Computed values

- rutile MoO2 (P42/mnm): SevenNet-0 (machine-learned potential) (remark: doubtful: it includes the strain energy of another functional's geometry) total-energy difference E − E_Fd$\bar{3}$m -460.4 meV atom⁻¹
- rutile GeO$_{2}$ (P4$_{2}$/mnm): WC total-energy difference E − E_Fd$\bar{3}$m -371.6 meV atom⁻¹